Simulation summary

[MVS] La2CoNi (P-6m2), 4/4 SL: DOS within ~0.4 eV of EF = 0.863 states/eV per atom, degree of spin polarisation around EF = -4.55 %, largest single-site spin moment (m_max) = 1.072 Bohr magnetons
[r2SCAN+D3(BJ)] Po2Bi2S, sheet, two layers, turned 180°, Po over Po: binding energy per unit area between the two layers = 0.225 J/m^2
[MEAM (force field)] FeCo2Ni2 (P4/m), 1/1 SL: volume per atom = 11.2 A^3/atom
[PBEsol] Sc3InSe3S3 (R3), 2/2 SL: directionally averaged hole effective mass (harmonic mean) = 0.469 m₀
[r2SCAN+D3(BJ)] NaLiCa2Cl6 (R3), 1 + 1 superlattice (remark: doubtful: it includes the strain energy of another functional's geometry): formation enthalpy = -2.52 eV atom⁻¹
[rev-vdW-DF2] Ge2SeTe, freestanding sheet, bilayer, 0° twist, Se atop Ge (remark: doubtful): work function Φ = 3.68 eV
[HSE06] MoPt2-type VPt2: calculated energy band gap = 0.00 eV
[HSE12s] bct elemental tin (I4/mmm): calculated energy band gap = 0.00 eV; vs measured: Sn (α, Fd-3m): band gap 0.0 eV (300 K)